First-principles data

With r2SCAN meta-GGA, we obtain for the (100) surface of LiVMoO6 (P-1) a γ_surf of 0.38 J/m^2.

Calculations on the bismuth trioxide(10-11) surface (R3, rhombohedral) with r2SCAN meta-GGA yield a γ_surf of 0.49 J/m^2.